Computed values

yttrium heptatantalate [P-6c2]
functional: r²SCAN
density: 8.29 g/cm³
energy above competing phases: -4 meV/atom
cohesive energy: 7.41 eV/atom

LaSr4Te5 [I4/mmm]
functional: r2SCAN+rVV10
density: 5.19 g/cm³
energy above competing phases: 19 meV/atom
cohesive energy: 4.43 eV/atom
states at Fermi level: 0.21 per eV per atom

Ag2Ga2SeS3 [C2]
functional: r²SCAN
density: 4.94 g/cm³
energy above competing phases: 3 meV/atom
cohesive energy: 3.45 eV/atom

AlY3O6 [Cmc2_1]
functional: r²SCAN
density: 4.96 g/cm³
energy above competing phases: 16 meV/atom
cohesive energy: 7.03 eV/atom

MgRb2Te2 [Ibam]
functional: r²SCAN
density: 3.63 g/cm³
energy above competing phases: -34 meV/atom
cohesive energy: 2.81 eV/atom

CaCs2Se2 [Ibam]
functional: r2SCAN+rVV10
density: 3.75 g/cm³
energy above competing phases: 58 meV/atom
cohesive energy: 3.50 eV/atom

VCo4Be3 [R-3m]
functional: r²SCAN
density: 6.99 g/cm³
energy above competing phases: 32 meV/atom
cohesive energy: 4.60 eV/atom
states at Fermi level: 0.36 per eV per atom

Hg12Mg [Im-3]
functional: r²SCAN
density: 12.47 g/cm³
cohesive energy: 0.57 eV/atom
states at Fermi level: 0.35 per eV per atom

Zn2AgCu [Fm-3m]
functional: r²SCAN
density: 8.94 g/cm³
energy above competing phases: 69 meV/atom
cohesive energy: 2.45 eV/atom
states at Fermi level: 0.23 per eV per atom

Al2SbAs [P-4m2]
functional: r2SCAN+rVV10
density: 4.03 g/cm³
energy above competing phases: 37 meV/atom
cohesive energy: 3.72 eV/atom

SnCdSbP [Cc]
functional: r2SCAN+rVV10
density: 5.42 g/cm³
energy above competing phases: 20 meV/atom
cohesive energy: 2.87 eV/atom

AgLaO2 [R-3m]
functional: r²SCAN
density: 5.95 g/cm³
energy above competing phases: 23 meV/atom
cohesive energy: 5.49 eV/atom